harmonic transition-state theory on optB88-vdW//rev-vdW-DF2 gives transfer of the cyclic CCHCHCHCH ligand from adsorbed Ir(cyclo[CCHCHCHCH])(CO)2 to the Ir(211) surface, giving Ir(CO)2* and cyclo[CCHCHCHCH]* (remark: the same calculation in rev-vdW-DF2 missed its lab check on barriers; an adsorbate's ring lies on the surface, and has nearly left its metal; no saddle, and the path may rise further) a lg(k_fwd/s⁻¹) at 200 °C of 7.4, a lg(k_fwd/s⁻¹) at 300 °C of 8.3 and a lg(k_fwd/s⁻¹) at 400 °C of 9.0.
harmonic transition-state theory on rev-vdW-DF2 predicts that Cl transfer to the surface (Al(CH3)2Cl* → Al(CH3)2* + Cl*) on the Al-terminated RuAl(100) slab with a preadsorbed F layer of 13.0 atoms nm⁻² (slab cell with a surface area of 1.07 nm²) (remark: this method missed its lab check on clean surfaces' barriers; the surface itself rearranges; the layer rearranges into a higher form than its reference, and a lower one may exist; an adsorbed state may be short-lived; may be too fast, as any rise to the separated fragments isn't counted) has a lg(k_fwd/s⁻¹) at 200 °C of 7.8, a lg(k_fwd/s⁻¹) at 300 °C of 8.6 and a lg(k_fwd/s⁻¹) at 400 °C of 9.1.
harmonic transition-state theory on r2SCAN+rVV10//rev-vdW-DF2 predicts that RhCl3* dissociation to RhCl2* + Cl* on B/Rh(111) with 23.8 B atoms/nm² (slab cell with a surface area of 1.01 nm²) (remark: the same calculation in rev-vdW-DF2 missed its lab check on clean surfaces' barriers; the surface itself rearranges; the layer rearranges into a lower form than its reference; an adsorbed state may be short-lived; it may split as it lands; the layer has a lower arrangement that the search missed; the saddle has no imaginary mode on a rigid slab; counts from the reactant's rearranged layer; the saddle is mainly another motion than the bond's breaking; the slab's lower magnetic state isn't used; may be too fast, as any rise to the separated fragments isn't counted) has a lg(k_fwd/s⁻¹) at 200 °C of 12.1, a lg(k_fwd/s⁻¹) at 300 °C of 12.2 and a lg(k_fwd/s⁻¹) at 400 °C of 12.2.
harmonic transition-state theory on RPBE//rev-vdW-DF2 gives the reaction NH* → H* + N* on Mo(321) precovered with 14.4 NH per nm² (1.11 nm² cell) (remark: the layer rearranges into a higher form than its reference, and a lower one may exist; the search may have missed a lower arrangement of the layer) a lg(k_fwd/s⁻¹) at 200 °C of 4.7, a lg(k_fwd/s⁻¹) at 300 °C of 6.2, a lg(k_fwd/s⁻¹) at 400 °C of 7.2 and a log10 of the backward rate constant in site⁻¹ s⁻¹ at 300 °C and unit coverages of 0.9.
harmonic transition-state theory on RPBE//rev-vdW-DF2 gives the reaction Ni(tmeda)(CH3)Cl* → Ni(tmeda)Cl* + CH3* on Al-terminated NiAl(100) (tmeda: tetramethylethylenediamine) (remark: a bond is so stretched that an adsorbate may be little more than its pieces; the saddle has no imaginary mode on a rigid slab) a lg(k_fwd/s⁻¹) at 200 °C of 9.3, a lg(k_fwd/s⁻¹) at 300 °C of 9.8 and a lg(k_fwd/s⁻¹) at 400 °C of 10.2.
harmonic transition-state theory on RPBE//rev-vdW-DF2 gives the decomposition of Ni(CH2CHCH2)2* to Ni(CH2CHCH2)(CH2CHCH)* + H* over Ni/Si-terminated NiSi(111) in the presence of preadsorbed atomic chlorine (5.2 atoms/nm²) (slab cell with a surface area of 1.16 nm²) (remark: the layer rearranges into a higher form than its reference, and a lower one may exist; the barrier may be too high, as the path starts above the reactants' lowest state; the search may have missed a lower arrangement of the layer; may be too fast, as any rise to the separated fragments isn't counted; the reactant is unbound in this method, so this means little) a lg(k_fwd/s⁻¹) at 200 °C of -0.1, a lg(k_fwd/s⁻¹) at 300 °C of 2.1 and a lg(k_fwd/s⁻¹) at 400 °C of 3.6.
harmonic transition-state theory on optB88-vdW//rev-vdW-DF2 gives hydrogen transfer to the surface (SiH2Cl2* → SiHCl2* + H*) on Si-terminated C54-TiSi2(111) with an initial I adatom density of 5.9 nm⁻² (slab cell with a surface area of 1.36 nm²) (remark: the same calculation in rev-vdW-DF2 missed its lab check on clean surfaces' barriers; the surface itself rearranges; the layer rearranges into a lower form than its reference; the layer has a lower arrangement that the search missed; counts from the reactant's rearranged layer; the top may be too high, as its layer is in a higher form than the reactant's) a lg(k_fwd/s⁻¹) at 200 °C of -0.6, a lg(k_fwd/s⁻¹) at 300 °C of 1.5 and a lg(k_fwd/s⁻¹) at 400 °C of 3.0.
harmonic transition-state theory on r2SCAN+rVV10//rev-vdW-DF2 predicts that the splitting of adsorbed Ru(chd)(CO) into adsorbed Ru(CO) plus adsorbed chd on ruthenium (10-15) (chd: 1,3-cyclohexadiene) (remark: the same calculation in rev-vdW-DF2 missed its lab check on barriers; an adsorbate's ring lies on the surface, and has nearly left its metal) has a lg(k_fwd/s⁻¹) at 200 °C of 5.9, a lg(k_fwd/s⁻¹) at 300 °C of 7.3 and a lg(k_fwd/s⁻¹) at 400 °C of 8.3.
harmonic transition-state theory on r2SCAN+rVV10//rev-vdW-DF2 predicts that Ti(CH3)Cl3(ad) + Al(N(CH3)2)3(ad) → Ti(CH3)Cl2(ad) + Al(N(CH3)2)3Cl(ad) on Al3Ti(110) (Al-terminated) (remark: the same calculation in rev-vdW-DF2 missed its lab check on barriers) has a log10(kf/s⁻¹) at 200 °C, per site at unit coverages of -2.1, a log10(kf/s⁻¹) at 300 °C, per site at unit coverages of 0.6 and a log10(kf/s⁻¹) at 400 °C, per site at unit coverages of 2.6.
harmonic transition-state theory on RPBE//rev-vdW-DF2 gives the reaction SiClCH3* → SiCH3* + Cl* on Si/Ti-terminated Ti5Si3(0001) (remark: the program warned about an electronic state; the barrier may be too low, as DFT didn't follow the whole path; the saddle is mainly another motion than the bond's breaking) a lg(k_fwd/s⁻¹) at 200 °C of 12.6, a lg(k_fwd/s⁻¹) at 300 °C of 12.8, a lg(k_fwd/s⁻¹) at 400 °C of 12.9 and a log10 of the backward rate constant in site⁻¹ s⁻¹ at 300 °C and unit coverages of 5.0.
harmonic transition-state theory on optB88-vdW//rev-vdW-DF2 gives the reaction Hf(NH)I3* → HfNI3* + H* on Hf/N-terminated HfN(100) (remark: the same calculation in rev-vdW-DF2 missed its lab check on barriers) a lg(k_fwd/s⁻¹) at 200 °C of -4.5, a lg(k_fwd/s⁻¹) at 300 °C of -1.5, a lg(k_fwd/s⁻¹) at 400 °C of 0.6 and a log10 of the backward rate constant in site⁻¹ s⁻¹ at 300 °C and unit coverages of -0.5.
harmonic transition-state theory on rev-vdW-DF2 gives AlH3(N(CH3)3)* → AlH3* + N(CH3)3* on the Al-terminated Ni2Al3(10-11) surface (remark: this method missed its lab check on barriers; the barrier may be too low, as DFT didn't follow the whole path) a lg(k_fwd/s⁻¹) at 200 °C of 3.4, a lg(k_fwd/s⁻¹) at 300 °C of 5.3, a lg(k_fwd/s⁻¹) at 400 °C of 6.5, a log10 of the backward rate constant in site⁻¹ s⁻¹ at 300 °C and unit coverages of 4.9 and a log10 of the reactive sticking probability at 300 °C of 0.0.